According to PBE, the (010) surface of TaWO4 [Cmmm] (10.7 Å film) has a workfunction of 4.6 eV. At the RPBE level, the neutral Hf vacancy in HfZrO4 [P2_1/m, No. 11] (24-atom cell, from the pure elements) (remark: doubtful: it includes the strain energy of another functional's geometry) shows a formation energy of 13.5 eV.